RPA predicts that InCl3 (space group C2/m) (on the r2SCAN+rVV10 structure) has a formation enthalpy of -1.3 eV atom⁻¹. Experiment gives it a formation enthalpy of -128.4 kcal/mol (298 K).